compound & symmetry & system & functional & remark & result \\
\hline
LaLuO3 & P-6m2 & - & DFT (PBEsol) & - & hole effective mass (harmonic mean over directions) 1.742 m0; Hill-averaged shear modulus G$_H$ 39.26 GPa; modulus of elasticity (Hill average) 105.3 GPa; C$_{11}$ 144.7 GPa; C$_{12}$ 94.71 GPa \\
Rb2VMnF6 & Fm-3m & - & HSE06 hybrid DFT & without LO-TO splitting & highest Γ-point phonon frequency 491 cm-1 \\
spinel Al$_2$CdO$_4$ & Fd$\bar{3}$m, cubic & applied [110]–[001] shear of +1.5% & evGW0@r2SCAN & - & calculated band gap 5.11 eV \\
baddeleyite-type TiO2 & P21/c & +1.5% shear strain between [100] and [010] & r2SCAN meta-GGA & - & ΔE vs. the undeformed cell 0.837 meV atom⁻¹; σ$_{shear}$ 1.872 GPa \\
Pb3S4 & Pbam & - & r2SCAN-L & doubtful: the gap is so narrow that the bands may be crossed or inverted & calculated band gap 0.05 eV \\
PbFeMn$_2$ & F$\bar{4}$3m, cubic & - & r2SCAN meta-GGA & not the ground state; doubtful; without LO-TO splitting & highest Γ-point phonon frequency 137 cm-1 \\
InSnSb & P63mc & - & r2SCAN meta-GGA & - & lattice parameter a 4.311 Å; length of lattice vector c 11.18 Å; density ρ 6.560 g/cm^3; mean distance to the closest neighbouring atom 3.044 Å; distance from indium to the closest atom in its first coordination shell 3.129 Å; longest In–neighbour distance in the first coordination sphere 3.202 Å \\
BiTaTi$_2$ & P4/mmm, tetragonal & - & HSE12s & - & electronic density of states near the Fermi level (within about 0.2 eV) 0.680 states/eV per atom; mean magnitude of the group velocity on the Fermi surface 3.818 10⁵ m/s; Hill-averaged shear modulus G$_H$ 75.44 GPa; modulus of elasticity (Hill average) 192.3 GPa; C$_{11}$ 226.9 GPa; C$_{12}$ 105.9 GPa \\
BiSbIn$_2$O$_6$ & Pmn2$_1$, orthorhombic & - & HSE06 hybrid DFT & - & hole effective mass (harmonic mean over directions) 3.244 m0; enthalpy of mixing ΔH$_{mix}$ from the Pnma end members BiInO$_3$ and SbInO$_3$ 7.313 meV atom⁻¹ \\
Zn$_3$BeS$_2$Se$_2$ & Cmm2, orthorhombic & - & DFT (PBEsol) & - & frequency of the lowest Γ-point optical mode (negative values denote imaginary frequencies) 78.17 cm-1; mean clamped-ion dielectric constant 6.459; long-wavelength refractive index n$_∞$ averaged over polarisation directions 2.542 \\
Ir3Ru & Pm-3m & - & PET-OMat-S (machine-learned potential) & - & frequency of the lowest Γ-point optical mode (negative values denote imaginary frequencies) 127.0 cm-1 \\
V$_2$ZrB$_2$ & I4/mmm, tetragonal & - & HSE06 hybrid DFT & - & electronic density of states near the Fermi level (within about 0.2 eV) 0.309 states/eV per atom \\
SbAsTeSe$_2$ & Cm, monoclinic & - & ωB97X & - & calculated E$_g$ (direct) 4.281 eV \\
SnHgLi$_2$SeTe$_3$ & Cm, monoclinic & uniaxial strain ∥ [010]: +0.8% & DFT (PBEsol) & - & ΔE vs. the undeformed cell 0.228 meV atom⁻¹; uniaxial stress σ (positive in tension) 0.302 GPa \\
HfTlS$_2$Cl & P2$_1$/m, monoclinic & uniaxial strain ∥ [010]: +1.5% & evGW@r2SCAN & - & calculated E$_g$ (direct) 3.058 eV \\
B$_2$NP & Pmn2$_1$, orthorhombic & - & PET-OMat-S (machine-learned potential) & without LO-TO splitting & highest Γ-point phonon frequency 982 cm-1 \\